DFT results

MS-PBEl gives Sr2Ca2SbBiO (space group I4mm, tetragonal) (under uniaxial strain of +2% in the [001] direction) an energy relative to the unstrained cell of 2.124 meV/atom and a uniaxial stress, positive in tension of 1.167 GPa.
rSCAN gives NbRuP (space group F-43m) a volume of 16 Å³ per atom.
DFT (PBEsol) predicts that Pt4Pd6LiCu (space group I4/mmm, tetragonal) has an energy of formation of -0.1 eV per atom.
SOGGA predicts that SrLaAgSSe2 (space group Cmcm, orthorhombic) (remark: doubtful: it includes the strain energy of another functional's geometry) has an energy of formation of -1.6 eV per atom.
PET-OMAD-S+D3(BJ) (machine-learned potential) gives Na2TeBr4I2 (space group C2/m, monoclinic) an energy of formation of -1.1 eV per atom.
DFT (PBEsol) predicts that Ag2TeI4 (space group I4/m) (-0.8% biaxial strain in the (100) plane) (remark: without LO-TO splitting) has a top optical phonon of 146 cm⁻¹.
r²SCAN+rVV10 gives TaNb2Mn (space group Immm, orthorhombic) a computed band gap of 0.0 eV.
PET-OMAD-S+D3(BJ) (machine-learned potential) predicts that CsScS2 (space group P6_3/mmc, hexagonal) has a bulk modulus of 56 GPa.
DFT (PBEsol) gives V4SiC2S (space group P-6m2, hexagonal) an elastic constant C33 of 330.3 GPa, an elastic constant C44 of 182.8 GPa, a Poisson's ratio (Hill average) of 0.254, a longitudinal speed of sound in a polycrystal of 8.462 km/s, a transverse speed of sound in a polycrystal of 4.856 km/s and an elastic Debye temperature of 722.9 K.
hybrid DFT (HSE06) gives Mo2PdIr5 (space group Amm2, orthorhombic) a volume of 14 Å³ per atom.
DFT (r2SCAN) gives HfSeH2 (space group Pmn2_1, orthorhombic) (under uniaxial strain of -1% in the [100] direction) a longest distance from H to its first shell of neighbours of 2.154 Å and a mean transverse strain of 0.166 %.
HISS predicts that NiRhPt4Al6 (space group I4/mmm, tetragonal) has a volume of 14 Å³ per atom.